Simulation summary

Task: estimate the r2SCAN result for Ca2CuSi3 (Fmmm) (face: (0 0 1), rich: Ca).
Answer: E_surf of the energetically preferred (001) termination in the Ca-rich limit 0.50 J/m^2 and Φ of the (001) surface (lowest-energy termination, Ca-rich limit) 2.52 eV